Compound & Symmetry & Case & Method & Remark & Surface energy [J/m²] & experiment \\
\hline
(001)-oriented InCsH$_4$ surface & #62 & - & r2SCAN meta-GGA & - & 0.10 & - \\
(111)-oriented Ga$_{16}$Y$_7$Sb surface & #8 & another termination & r2SCAN meta-GGA & - & 1.03 & - \\
(001)-oriented Sr$_2$TeF$_2$ surface & #139 & - & r2SCAN meta-GGA & - & 0.66 & - \\
CuRh2O4 & I41/amd & (103) surface & r2SCAN meta-GGA & - & 1.48 & - \\
(10-10)-oriented hexagonal close-packed Zr surface & - & - & r2SCAN meta-GGA & - & 1.82 & Zr (α (hcp), P63/mmc): mean surface energy = 1.9 J/m² \\
(011)-oriented TaMn$_2$Cu$_3$Rb$_6$Se$_4$S$_8$ surface & #70 & - & r2SCAN meta-GGA & - & 0.17 & - \\
(10-11)-oriented hexagonal Laves phase Al$_2$Zr surface & - & - & r2SCAN meta-GGA & - & 1.82 & - \\
(100)-oriented SnAl$_3$MgN$_5$ surface & #82 & - & r2SCAN meta-GGA & - & 2.76 & - \\
(010)-oriented CrSi$_{11}$O$_{25}$ surface & #1 & nonmagnetic calculation & r2SCAN meta-GGA & may be polar & 1.41 & - \\
La3Ni4 & R-3 & (40-41) surface, no spin & r2SCAN meta-GGA & perhaps lowered by a distortion & 0.91 & - \\
(31-2)-oriented Sn$_3$Al$_2$Ir$_3$Os$_3$Ta$_5$Li$_2$ surface & #5 & - & r2SCAN meta-GGA & may be polar & 2.17 & - \\
Be27TeS26 & F-43m & (110) surface & r2SCAN meta-GGA & - & 0.65 & - \\
(001)-oriented Cr$_2$O$_5$Te surface & #2 & - & r2SCAN meta-GGA & - & 0.26 & - \\
Ni2CuAl & I4/mmm & (112) surface, no spin & r2SCAN meta-GGA & - & 1.97 & - \\
Ag2GeTe3 & Cc & (131) surface & r²SCAN+rVV10 & may be polar & 0.49 & - \\
(11-20)-oriented Cr$_3$Al$_2$N$_6$ surface & #182 & - & r2SCAN meta-GGA & - & 2.56 & - \\